At the r2SCAN meta-GGA level, B1 barium telluride (uniaxially strained by +1.2% along [001]) shows an E(ε) − E(0) of 1.321 meV/atom and a σ_uniaxial (tensile > 0) of 0.783 GPa. At the PET-OMat-S (machine-learned potential) level, SnF2 (space group P41212) (-1.6% uniaxial strain along [100]) shows an E(ε) − E(0) of 0.123 meV/atom and a σ_uniaxial (tensile > 0) of -0.132 GPa. At the PET-OMat-S (machine-learned potential) level, Cu3AsS4 (space group Pmn2_1) (biaxially strained by -1% in the (001) plane) shows an E(ε) − E(0) of 1.724 meV/atom and a ⟨σ∥⟩ (tension positive) of -1.469 GPa. At the rigid-ion Morse (force field) level, Ba2SrTi3O9 (space group Cmmm) (-2.25% uniaxial strain along [001]) shows an E(ε) − E(0) of 3.049 meV/atom and a σ_uniaxial (tensile > 0) of -3.525 GPa.